bare amorphous HfO2, reaction Hf(NMe2)4 → Hf(NMe2)3* + NMe2* (Hf(NMe2)4 = tetrakis(dimethylamido)hafnium) at a full inhibitor layer of aniline (bound by aniline → C6H6N* + H*; 1.7 per nm²), less one molecule per cell,, 1.19 nm² cell by rev-vdW-DF2//r²SCAN+rVV10 (remark: not checked against measurements; from a constrained structure, not a true saddle; one patch of a glass that a learned potential made; the constraint may raise the top; the reference layer relaxed to a lower form) -> saddle-point energy relative to the isolated reactants -1.71 eV, activation barrier relative to the adsorbed state 0.86 eV, ΔETS, inhibited minus uninhibited surface, each at its best site 1.22 eV
methyl-functionalized amorphous SiO₂ (model of SiOCH) with 2.8 Si-CH₃/nm² and 1.4 OH/nm², reaction O-[C3H9Si]* + Cu(dmap)2 → O-Cu(dmap)* + [C3H9Si]dmap (Cu(dmap)2 = bis(1-dimethylamino-2-propoxo)copper) at a full inhibitor layer of (dimethylamino)trimethylsilane (bound by SiMe3(NMe2) + H* → SiC3H9* + C2H7N; 0.7 per nm²), slab cell with a surface area of 1.45 nm² by HSE06-D3(BJ)//r²SCAN+rVV10 (remark: not checked against measurements; one patch of a glass that a learned potential made; the slab may have a lower form) -> saddle-point energy relative to the isolated reactants 0.60 eV, activation barrier relative to the adsorbed state 1.58 eV, adsorbed-product state energy with respect to the isolated reactants -0.21 eV, reaction energy between isolated reactants and isolated products 0.47 eV
clean (0001) facet of Ru, reaction Ru(tmm)(CO)3 → Ru(tmm)(CO)2* + CO* (Ru(tmm)(CO)3 = tricarbonyl(trimethylenemethane)ruthenium) at a full inhibitor layer of phenol (bound by phenol → C6H5O* + ½ H2; 2.5 per nm²), slab cell with a surface area of 1.57 nm² by r²SCAN+rVV10 (remark: not checked against measurements; the inhibitors move aside, over an unknown barrier; the top may be a constrained point on the way into the layer) -> saddle-point energy relative to the isolated reactants 0.83 eV, ΔETS, inhibited minus uninhibited surface, each at its best site 4.76 eV
clean (110) facet of W, reaction [C4H7O]* + MoF6 → F* + [C4H7O]MoF5* at a full inhibitor layer of butanal (bound by butanal → C4H7O* + ½ H2; 4.0 per nm²), slab cell with a surface area of 1.48 nm² by optB88-vdW//r²SCAN+rVV10 (remark: not checked against measurements; the top may be a constrained point on the way into the layer) -> saddle-point energy relative to the isolated reactants -0.44 eV
TiN (100), bare, reaction [C4H6O2]H* + RuO4 → [C4H6O2]ORuO2(OH)* at a full inhibitor layer of butanoic acid (bound by nPrCOOH → C4H7O2* + ½ H2; 5.6 per nm²), slab cell with a surface area of 1.78 nm² by r²SCAN+rVV10 (remark: not checked against measurements; an unconfirmed saddle) -> saddle-point energy relative to the isolated reactants 0.10 eV
clean (111) facet of Cu, reaction Co(CO)3(NO) → Co(CO)2(NO)* + CO* at a full inhibitor layer of aniline (bound by aniline → C6H6N* + ½ H2; 5.4 per nm²), less one molecule per cell,, slab cell with a surface area of 1.48 nm² by r²SCAN+rVV10 (remark: not checked against measurements; the top may be a constrained point on the way into the layer) -> saddle-point energy relative to the isolated reactants 0.95 eV, activation barrier relative to the adsorbed state 1.21 eV, ΔETS, inhibited minus uninhibited surface, each at its best site 1.85 eV